Computed values

## Mg2TiGeO6 (R3), +2.4% biaxial strain in the (0001) plane
PBEsol results
hole mass (harmonic mean over directions): 1.148 m_e
energy relative to the unstrained cell: 13.85 meV/atom
mean in-plane stress, positive in tension: 9.351 GPa

## CdZnTe2 (Cm), -3% biaxial strain in the (001) plane
r2SCAN results
hole mass (harmonic mean over directions): 0.279 m_e
mean in-plane stress, positive in tension: -2.140 GPa

## GeSiO4 (P21/c), +2.4% biaxial strain in the (010) plane, other dimensions held
PBE results
hole mass (harmonic mean over directions): 1.424 m_e
energy relative to the unstrained cell: 18.40 meV/atom
mean in-plane stress, positive in tension: 13.36 GPa

## HfSiO4 (Ima2)
AM05 results
remark: doubtful
hole mass (harmonic mean over directions): 2.056 m_e

## GaSc5N6 (P-6m2), ε_[0001] = +1.5%, uniaxial
PBEsol results
hole mass (harmonic mean over directions): 0.295 m_e
energy relative to the unstrained cell: 2.385 meV/atom
uniaxial stress, positive in tension: 3.961 GPa

## InGaAlP3 (P3m1), +3.6% [1-100]/[0001] shear strain
GLLB-SC results
hole mass (harmonic mean over directions): 0.291 m_e

## Ag5Ti2F13 (C2/m)
LDA results
remark: doubtful
hole mass (harmonic mean over directions): 3.837 m_e

## PbCu2O2 (I41/amd)
revPBE results
remark: doubtful
hole mass (harmonic mean over directions): 1.038 m_e

## GeSi5N8 (I-4), ε_biax = +4.5% in the (100) plane
PBEsol results
remark: doubtful
hole mass (harmonic mean over directions): 1.357 m_e

## Li8GeO6 (P63cm), +1.5% uniaxial strain along [1-100]
LDA results
hole mass (harmonic mean over directions): 2.192 m_e
energy relative to the unstrained cell: 0.804 meV/atom
uniaxial stress, positive in tension: 1.960 GPa

## Pb2ZrHfO6 (R3m), +1.6% [0001] uniaxial strain, lateral dimensions fixed
PBE results
remark: doubtful
hole mass (harmonic mean over directions): 1.032 m_e

## CsNiCl3-type CsCdBr3, ε_[0001] = +1%, uniaxial
r2SCAN results
remark: doubtful
hole mass (harmonic mean over directions): 0.963 m_e

## Mg2TiSiO6 (R3)
WC results
hole mass (harmonic mean over directions): 1.578 m_e

## BeBrCl (Pbam), ε_[001] = -3%, uniaxial
r2SCAN+rVV10 results
hole mass (harmonic mean over directions): 2.153 m_e
energy relative to the unstrained cell: 4.345 meV/atom
uniaxial stress, positive in tension: -1.792 GPa

## LaSnAlTiO6 (F-43m)
PBE results
remark: doubtful
hole mass (harmonic mean over directions): 0.872 m_e

## Pb2TiSnO6 (Pmm2), ε_biax = +0.75% in the (100) plane
revPBE results
remark: doubtful
hole mass (harmonic mean over directions): 0.658 m_e

## Ge3Si3N8 (P-6), +0.5% biaxial strain in the (0001) plane
optB88-vdW results
remark: doubtful
hole mass (harmonic mean over directions): 4.236 m_e

## Ga8Se7S (P3m1), ε_biax = -2.4% in the (0001) plane
PBE+D3 results
hole mass (harmonic mean over directions): 0.301 m_e

## fluorite CaF2, ε_biax = -0.5% in the (111) plane
AM05 results
hole mass (harmonic mean over directions): 1.944 m_e
energy relative to the unstrained cell: 0.434 meV/atom
mean in-plane stress, positive in tension: -0.638 GPa

## goethite (HFeO2) (Pnma)
PBEsol+U results
hole mass (harmonic mean over directions): 1.361 m_e
largest spin moment on one atom: 4.167 μB
measured: ordered moment 3.8 μB (goethite, for Fe)

## LiZnAsO4 (I-4)
PBE results
hole mass (harmonic mean over directions): 3.362 m_e

## Hf2Zr2S7Se (Cm)
r2SCAN results
hole mass (harmonic mean over directions): 0.508 m_e

## Cd6S3Se2Te (P31m)
PBE+D3(BJ) results
hole mass (harmonic mean over directions): 0.210 m_e

## BaCaHf2O6 (Amm2)
PBEsol+U results
remark: doubtful
hole mass (harmonic mean over directions): 1.730 m_e